Simulation summary

Within scalar-relativistic r²SCAN, an isolated neutral He–Kr atom pair (lowest electronic state found) is found to have an E_HOMO at R = 1.3 Å of -4.74 eV, an E_HOMO at R = 1.4 Å of -5.64 eV, an E_HOMO at R = 1.5 Å of -6.45 eV, an E_HOMO at R = 1.6 Å of -7.15 eV, an E_HOMO at R = 1.8 Å of -8.19 eV and an E_HOMO at R = 2 Å of -8.82 eV.
an isolated neutral Kr–Bi atom pair (lowest electronic state found) was studied in scalar-relativistic r²SCAN, where its E_HOMO at R = 0.8 Å equals -2.90 eV, its E_HOMO at R = 0.9 Å equals -2.90 eV, its E_HOMO at R = 1 Å equals -3.01 eV, its E_HOMO at R = 1.1 Å equals -3.12 eV, its E_HOMO at R = 1.2 Å equals -3.20 eV and its E_HOMO at R = 1.3 Å equals -3.24 eV.
Within scalar-relativistic r²SCAN, an isolated neutral Tc–Au atom pair (lowest electronic state found) is found to have an E_HOMO at R = 0.4 Å of -3.77 eV, an E_HOMO at R = 0.45 Å of -3.40 eV, an E_HOMO at R = 0.5 Å of -3.66 eV, an E_HOMO at R = 0.6 Å of -3.62 eV, an E_HOMO at R = 0.7 Å of -3.59 eV and an E_HOMO at R = 0.8 Å of -4.49 eV.
Within scalar-relativistic r²SCAN, an isolated neutral B–Ge atom pair (lowest electronic state found) is found to have an E_HOMO at R = 0.1 Å of -2.20 eV, an E_HOMO at R = 0.125 Å of -2.11 eV, an E_HOMO at R = 0.15 Å of -2.56 eV, an E_HOMO at R = 0.2 Å of -2.89 eV, an E_HOMO at R = 0.25 Å of -2.82 eV and an E_HOMO at R = 0.3 Å of -2.75 eV.
Within scalar-relativistic r²SCAN, an isolated neutral Si–Sc atom pair (lowest electronic state found) is found to have an E_HOMO at R = 1.6 Å of -3.54 eV, an E_HOMO at R = 1.8 Å of -3.95 eV, an E_HOMO at R = 2 Å of -3.87 eV and an E_HOMO at R = 2.2 Å of -4.19 eV.
an isolated neutral Sr–Hf atom pair (lowest electronic state found) was studied in scalar-relativistic r²SCAN, where its E_HOMO at R = 0.35 Å equals -3.60 eV, its E_HOMO at R = 0.4 Å equals -4.16 eV, its E_HOMO at R = 0.45 Å equals -4.28 eV, its E_HOMO at R = 0.5 Å equals -4.88 eV, its E_HOMO at R = 0.6 Å equals -4.85 eV and its E_HOMO at R = 0.7 Å equals -4.85 eV.
Within scalar-relativistic r²SCAN, an isolated pair of neutral Sc and Cu atoms (lowest electronic state found) is found to have an E_HOMO at R = 0.5 Å of -4.72 eV, an E_HOMO at R = 0.6 Å of -3.78 eV, an E_HOMO at R = 0.7 Å of -3.69 eV, an E_HOMO at R = 0.8 Å of -3.74 eV, an E_HOMO at R = 0.9 Å of -3.78 eV and an E_HOMO at R = 1 Å of -3.78 eV.
an isolated neutral H–Zr atom pair (lowest electronic state found) was studied in scalar-relativistic r²SCAN, where its E_HOMO at R = 0.05 Å equals -3.89 eV, its E_HOMO at R = 0.07 Å equals -4.02 eV, its E_HOMO at R = 0.1 Å equals -4.03 eV, its E_HOMO at R = 0.125 Å equals -4.02 eV, its E_HOMO at R = 0.15 Å equals -4.02 eV and its E_HOMO at R = 0.2 Å equals -4.03 eV.
Within scalar-relativistic r²SCAN, an isolated neutral Cu–Kr atom pair (lowest electronic state found) is found to have an E_HOMO at R = 0.6 Å of -2.34 eV, an E_HOMO at R = 0.7 Å of -2.53 eV, an E_HOMO at R = 0.8 Å of -2.53 eV, an E_HOMO at R = 0.9 Å of -2.78 eV, an E_HOMO at R = 1 Å of -3.07 eV and an E_HOMO at R = 1.1 Å of -3.30 eV.
an isolated neutral Rh–Bi atom pair (lowest electronic state found) was studied in scalar-relativistic r²SCAN, where its E_HOMO at R = 1.5 Å equals -4.09 eV, its E_HOMO at R = 1.6 Å equals -4.33 eV, its E_HOMO at R = 1.8 Å equals -4.53 eV, its E_HOMO at R = 2 Å equals -4.52 eV, its E_HOMO at R = 2.2 Å equals -4.47 eV and its E_HOMO at R = 2.4 Å equals -4.66 eV.
an isolated neutral Be–In atom pair (lowest electronic state found) was studied in scalar-relativistic r²SCAN, where its E_HOMO at R = 0.9 Å equals -5.76 eV, its E_HOMO at R = 1 Å equals -5.73 eV, its E_HOMO at R = 1.1 Å equals -5.66 eV, its E_HOMO at R = 1.2 Å equals -5.55 eV, its E_HOMO at R = 1.3 Å equals -5.41 eV and its E_HOMO at R = 1.4 Å equals -5.24 eV.
Within scalar-relativistic r²SCAN, an isolated pair of neutral He and Mn atoms (lowest electronic state found) is found to have an E_HOMO at R = 0.05 Å of -3.50 eV, an E_HOMO at R = 0.07 Å of -3.24 eV, an E_HOMO at R = 0.1 Å of -3.79 eV, an E_HOMO at R = 0.125 Å of -3.97 eV, an E_HOMO at R = 0.15 Å of -3.97 eV and an E_HOMO at R = 0.2 Å of -3.45 eV.
an isolated pair of neutral Zn and Rh atoms (lowest electronic state found) was studied in scalar-relativistic r²SCAN, where its E_HOMO at R = 0.7 Å equals -4.80 eV, its E_HOMO at R = 0.8 Å equals -4.81 eV, its E_HOMO at R = 0.9 Å equals -4.65 eV, its E_HOMO at R = 1 Å equals -4.45 eV, its E_HOMO at R = 1.1 Å equals -4.29 eV and its E_HOMO at R = 1.2 Å equals -4.14 eV.
Within scalar-relativistic r²SCAN, an isolated neutral V–Br atom pair (lowest electronic state found) is found to have an E_HOMO at R = 0.6 Å of -3.91 eV, an E_HOMO at R = 0.7 Å of -3.41 eV, an E_HOMO at R = 0.8 Å of -3.54 eV, an E_HOMO at R = 0.9 Å of -4.03 eV, an E_HOMO at R = 1 Å of -4.21 eV and an E_HOMO at R = 1.1 Å of -4.44 eV.
an isolated neutral Ge–Kr atom pair (lowest electronic state found) was studied in scalar-relativistic r²SCAN, where its E_HOMO at R = 0.25 Å equals -3.80 eV, its E_HOMO at R = 0.3 Å equals -3.27 eV, its E_HOMO at R = 0.35 Å equals -4.18 eV, its E_HOMO at R = 0.4 Å equals -6.11 eV, its E_HOMO at R = 0.45 Å equals -3.73 eV and its E_HOMO at R = 0.5 Å equals -2.88 eV.
an isolated neutral H–Pd atom pair (lowest electronic state found) was studied in scalar-relativistic r²SCAN, where its E_HOMO at R = 0.6 Å equals -5.00 eV, its E_HOMO at R = 0.7 Å equals -5.04 eV, its E_HOMO at R = 0.8 Å equals -5.07 eV, its E_HOMO at R = 0.9 Å equals -5.10 eV, its E_HOMO at R = 1 Å equals -5.13 eV and its E_HOMO at R = 1.1 Å equals -5.17 eV.
Within scalar-relativistic r²SCAN, an isolated neutral Mn–Ge atom pair (lowest electronic state found) is found to have an E_HOMO at R = 1.2 Å of -3.92 eV, an E_HOMO at R = 1.3 Å of -3.57 eV, an E_HOMO at R = 1.4 Å of -3.88 eV, an E_HOMO at R = 1.5 Å of -3.87 eV, an E_HOMO at R = 1.6 Å of -4.18 eV and an E_HOMO at R = 1.8 Å of -4.64 eV.
Within scalar-relativistic r²SCAN, an isolated neutral He–O atom pair (lowest electronic state found) is found to have an E_HOMO at R = 0.05 Å of -13.89 eV, an E_HOMO at R = 0.07 Å of -13.63 eV, an E_HOMO at R = 0.1 Å of -13.10 eV, an E_HOMO at R = 0.125 Å of -12.67 eV, an E_HOMO at R = 0.15 Å of -12.31 eV and an E_HOMO at R = 0.2 Å of -11.81 eV.
an isolated neutral Se–Ta atom pair (lowest electronic state found) was studied in scalar-relativistic r²SCAN, where its E_HOMO at R = 0.8 Å equals -3.87 eV, its E_HOMO at R = 0.9 Å equals -4.05 eV, its E_HOMO at R = 1 Å equals -3.97 eV, its E_HOMO at R = 1.1 Å equals -4.19 eV, its E_HOMO at R = 1.2 Å equals -3.98 eV and its E_HOMO at R = 1.3 Å equals -4.09 eV.
an isolated pair of neutral N and Ni atoms (lowest electronic state found) was studied in scalar-relativistic r²SCAN, where its E_HOMO at R = 0.125 Å equals -6.52 eV, its E_HOMO at R = 0.15 Å equals -6.11 eV, its E_HOMO at R = 0.2 Å equals -5.51 eV, its E_HOMO at R = 0.25 Å equals -5.49 eV, its E_HOMO at R = 0.3 Å equals -5.64 eV and its E_HOMO at R = 0.35 Å equals -5.79 eV.
an isolated neutral Ba–Tl atom pair (lowest electronic state found) was studied in scalar-relativistic r²SCAN, where its E_HOMO at R = 1.5 Å equals -2.80 eV, its E_HOMO at R = 1.6 Å equals -2.73 eV, its E_HOMO at R = 1.8 Å equals -2.57 eV, its E_HOMO at R = 2 Å equals -2.42 eV, its E_HOMO at R = 2.2 Å equals -2.92 eV and its E_HOMO at R = 2.4 Å equals -2.96 eV.
an isolated neutral Mo–Rh atom pair (lowest electronic state found) was studied in scalar-relativistic r²SCAN, where its E_HOMO at R = 0.3 Å equals -4.32 eV, its E_HOMO at R = 0.35 Å equals -4.04 eV, its E_HOMO at R = 0.4 Å equals -3.48 eV, its E_HOMO at R = 0.45 Å equals -3.84 eV, its E_HOMO at R = 0.5 Å equals -4.51 eV and its E_HOMO at R = 0.6 Å equals -3.00 eV.
an isolated pair of neutral F and Xe atoms (lowest electronic state found) was studied in scalar-relativistic r²SCAN, where its E_HOMO at R = 0.5 Å equals -2.55 eV, its E_HOMO at R = 0.6 Å equals -3.28 eV, its E_HOMO at R = 0.7 Å equals -3.39 eV, its E_HOMO at R = 0.8 Å equals -3.22 eV, its E_HOMO at R = 0.9 Å equals -3.06 eV and its E_HOMO at R = 1 Å equals -3.02 eV.
Within scalar-relativistic r²SCAN, an isolated neutral Sc–Mo atom pair (lowest electronic state found) is found to have an E_HOMO at R = 0.25 Å of -5.71 eV, an E_HOMO at R = 0.3 Å of -5.98 eV, an E_HOMO at R = 0.35 Å of -5.12 eV, an E_HOMO at R = 0.4 Å of -4.15 eV, an E_HOMO at R = 0.45 Å of -5.13 eV and an E_HOMO at R = 0.5 Å of -4.15 eV.